compound  space group  case  functional  remark  result  measured
La2MoN2O2  #187  at p = 3 GPa  WC  doubtful  spin polarisation near the Fermi level -21.48 %  -
Ca2TiRuO6  #25  -  revTPSS  doubtful  spin polarisation near the Fermi level 24.64 %; largest spin moment on one atom 0.493 μB  -
Fe4Co  Fmmm  -1.5% uniaxial strain along [100]  DFT (PBEsol)  -  spin polarisation near the Fermi level 8.38 %; largest spin moment on one atom 2.366 μB; energy relative to the unstrained cell 1.589 meV/atom; uniaxial stress, positive in tension -2.750 GPa  -
MoFeNi  #156  -  DFT (PBEsol)  doubtful  spin polarisation near the Fermi level -30.19 %  -
Sr2Co5Cd5  P-6m2  on the lattice of Sr2Pt5Cd5  AM05  -  spin polarisation near the Fermi level -55.54 %; largest spin moment on one atom 1.717 μB  -
NiPd  #221  -  DFT (PBEsol)  doubtful  spin polarisation near the Fermi level -61.74 %  -
VMoS2Se2  #156  +0.75% equibiaxial strain in (0001)  PBE+D3(BJ)  -  spin polarisation near the Fermi level -43.92 %; largest spin moment on one atom 0.722 μB; energy relative to the unstrained cell 1.304 meV/atom; mean in-plane stress, positive in tension 1.669 GPa  -
Cu2CdSnO4  #164  -  DFT (PBEsol)  -  spin polarisation near the Fermi level -35.12 %; largest spin moment on one atom 0.176 μB  -
Sr2RuNbO6  #123  -  DFT (PBEsol)  doubtful  spin polarisation near the Fermi level -29.07 %  -
IrRh2Co9  #189  -  DFT-LDA  -  spin polarisation near the Fermi level -18.03 %; largest spin moment on one atom 1.688 μB  -
FeCl2  #136  -2.4% equibiaxial strain in (001)  DFT (PBE)  not the ground state  spin polarisation near the Fermi level -100 %; largest spin moment on one atom 3.490 μB; mean in-plane stress, positive in tension -1.560 GPa  unstrained FeCl2 (hexagonal, R-3m): ordered moment = 4.4 μB (for Fe, neutron diffraction)
CaIrO3  #63  at p = 4 GPa  DFT (PBEsol)  -  spin polarisation near the Fermi level -10.09 %  -